DFT results

According to r2SCAN+rVV10, a freestanding sheet of Bi₂SSe₂ (two layers, parallel, Se over S) has an ionization potential (IP) of 5.82 eV. According to PBE+D3(BJ), monoclinic PbSiSnGe (Pm) (1 + 1 superlattice) has a calculated energy gap of 0.00 eV. According to r2SCAN meta-GGA, a freestanding sheet of TaS₂ (two layers, turned 180°, S over Ta) has a work function φ of 6.08 eV. At the HSE06@PBE level, tetragonal LiBiTe₂ (I4₁/amd) shows a calculated energy gap of 0.65 eV. According to PET-MAD-S 1.6 (machine-learned potential), GaAlP2 (R3m) has a volume of 20.4 Å³/atom. According to DFT (PBE), tetragonal Cs₂Na₂TeS (P4mm) (1 + 1 superlattice) has a mean high-frequency relative permittivity of 4.140, a long-wavelength refractive index n_∞ averaged over polarisation directions of 2.035 and a birefringence (n_e − n_o) of -0.020. At the PBE+D3(BJ) level, trigonal WVSeSTe₂ (P3m1) (1 + 1 superlattice) shows a formation energy from the elements of -0.48 eV/atom. According to DFT (PBE), tetragonal TiHfCN (P4/mmm) (remark: doubtful: it includes the strain energy of another functional's geometry) has a formation energy from the elements of -1.44 eV/atom. At the HSE06 hybrid DFT level, a freestanding sheet of SbBiSeTe₂ (remark: doubtful) shows an E_vac − E_CBM of 4.24 eV. According to GW (G₀W₀@PBE), SiGeC6 (P-4m2) (1 + 1 superlattice) has a calculated energy gap of 2.10 eV. According to rev-vdW-DF2, Mo2W2SeTe7 (Pm) (2 + 2 superlattice) has a calculated density of 8.534 g/cc, an average distance from each atom to its closest neighbor of 2.687 Å, a cell parameter a of 6.069 Å, a unit-cell parameter b of 3.505 Å, a unit cell dimension c of 28.03 Å and a ∠(a, c) of the conventional cell of 90.03 °. At the DFT (PBEsol) level, cubic SrZrO₃ (Pm-3m) shows a calculated density of 5.347 g/cc, an average distance from each atom to its closest neighbor of 2.236 Å, a cell parameter a of 4.130 Å and an average bond length from Zr to its 6 closest atoms of 2.065 Å. In experiments on it, the density is 5.48 g/cm³ (cubic perovskite, pycnometry) and a = 4.154 Å (cubic perovskite).